reaction Rh(C2H4)2(acac)* → Rh(C2H4)(acac)* + C2H4* on Rh(111) precovered with 10.2 H per nm², 1.57 nm² cell, acac: acetylacetonate
functional: RPBE//rev-vdW-DF2
remark: DFT didn't follow the whole path; the reactant is unbound in this method, so this means little
activation energy (Ea) relative to the adsorbed reactant state: 0.34 eV

the reaction CoCl2* → CoCl* + Cl* on Si-terminated CoSi2(111) precovered with 5.4 CH3 per nm², 1.12 nm² cell
functional: rev-vdW-DF2
remark: this method missed its lab check on clean surfaces' barriers; the surface itself rearranges; the layer rearranges into a lower form than its reference; the saddle has no imaginary mode on a rigid slab
activation energy (Ea) relative to the adsorbed reactant state: 0.56 eV
reverse activation barrier from the separately adsorbed products: 0.95 eV

elementary step Ru(PF3)* → Ru* + PF3* on the Al/Ru-terminated RuAl(110) slab
functional: r2SCAN+rVV10//rev-vdW-DF2
remark: the same calculation in rev-vdW-DF2 missed its lab check; the slab's lower magnetic state isn't used
activation energy (Ea) relative to the adsorbed reactant state: 0.16 eV

surface reaction Al(CH3)* ⟶ Al* + CH3* over aluminum-terminated Ni2Al3 (10-11)
functional: RPBE//rev-vdW-DF2
remark: the barrier may be too low, as DFT didn't follow the whole path
activation energy (Ea) relative to the adsorbed reactant state: 0.93 eV